[TASK] tetragonal CoGa2Se4 (space group I-42m), +1.5% biaxial strain in the (001) plane: magnetic moment = 0.00 μB/atom
[r2SCAN] cubic Co2GeMn (space group Fm-3m), at 10 GPa: magnetic moment = 1.25 μB/atom [measured: Co2GeMn (L21, Fm-3m) at ambient pressure: saturation moment per atom 1.28 μB (spontaneous magnetisation at 4.2 or 5 K)]
[PBEsol+SOC] rhombohedral Ni2O6PbSn (space group R3): magnetic moment = 0.40 μB/atom
[PBEsol] tetragonal Fe7Ga (space group I4/mmm), +1.5% biaxial strain in the (110) plane: magnetic moment = 1.94 μB/atom
[BEEF-vdW] tetragonal Fe3N2 (space group I4/mmm), -0.75% uniaxial strain along [100] (remark: not the ground state): magnetic moment = 0.00 μB/atom
[TASK] cubic Co4N (tetracobalt nitride) (space group Pm-3m), -3% biaxial strain in the (111) plane: magnetic moment = 1.39 μB/atom
[HSE06+D3(BJ)] orthorhombic AgC4N4Ni (space group Cmcm): magnetic moment = 0.10 μB/atom
[LAK] trigonal Au2Co2Mo (space group P-3m1): magnetic moment = 0.76 μB/atom
[HSE06] orthorhombic O8SnV3 (space group Immm): magnetic moment = 0.25 μB/atom
[r2SCAN] MoW3O8 (space group Pm-3m): magnetic moment = 0.67 μB/atom
[PBEsol+SOC] 1T-manganese dioxide: magnetic moment = 1.00 μB/atom
[AM05] Cd3Pt6CoNi2 (space group C2/m): magnetic moment = 0.34 μB/atom